## Be on Ti's site in amorphous TiN, mean over sites
PBEsol on r²SCAN geometries results
remark: not checked against measurements; a learned potential made the glass; only 1 site gave a value; sites were chosen for an easy hop of the host's atom
hopping barrier to a neighbouring vacant Ti site: 0.28 eV
vacancy-hop activation energy relative to Ti self-diffusion (migration barrier difference minus binding energy): -0.88 eV

## Li on Ti's site in amorphous TiB2, mean over sites
RPBE on r²SCAN geometries results
remark: not checked against measurements; a learned potential made the glass; other atoms move most in some hops; some hops end in hardly any well; sites were chosen for an easy hop of the host's atom
hopping barrier to a neighbouring vacant Ti site: 0.56 eV
vacancy-hop activation energy relative to Ti self-diffusion (migration barrier difference minus binding energy): -1.11 eV

## Bi on Ti's site in amorphous Ti35Al15N50, mean over sites
DFT-r2SCAN results
remark: not checked against measurements; a learned potential made the glass; some hops don't start from their lowest state; only 1 site gave a value; sites were chosen for an easy hop of the host's atom
hopping barrier to a neighbouring vacant Ti site: 0.07 eV

## B atom occupying an Ti site in amorphous Ti₃₈B₂₅N₃₇, arithmetic mean over sites
PBEsol on r²SCAN geometries results
remark: not checked against measurements; a learned potential made the glass; some hops don't start from their lowest state; sites were chosen for an easy hop of the host's atom
hopping barrier to a neighbouring vacant Ti site: 0.79 eV